{"compound": "WMoO5", "space_group": "I4mm", "method": "r2SCAN", "remark": "doubtful: it includes the strain energy of another functional's geometry", "formation energy [eV per atom]": -2.0}
{"compound": "Al2NP", "space_group": "P3m1", "method": "PBE+D3(BJ)", "formation energy [eV per atom]": -0.5}
{"compound": "ZrNbCSi", "space_group": "R3m", "method": "PW91", "remark": "doubtful: it includes the strain energy of another functional's geometry", "formation energy [eV per atom]": -0.6}
{"compound": "Bi₂PCl", "space_group": "P3m1, No. 156", "method": "r2SCAN+rVV10", "remark": "doubtful: it includes the strain energy of another functional's geometry", "formation energy [eV per atom]": -0.2}
{"compound": "KYHf₂O₆", "space_group": "Amm2, No. 38", "method": "PBEsol", "formation energy [eV per atom]": -3.3}
{"compound": "SnSi4C3Ge2", "space_group": "P3m1", "method": "LDA", "formation energy [eV per atom]": 0.1}
{"compound": "Sb₄S₃Te₃", "space_group": "C2/m, No. 12", "method": "SCAN", "remark": "doubtful: it includes the strain energy of another functional's geometry", "formation energy [eV per atom]": -0.1}
{"compound": "TiMo7", "space_group": "P2/m", "method": "PBE+D2", "remark": "doubtful: it includes the strain energy of another functional's geometry", "formation energy [eV per atom]": -0.1}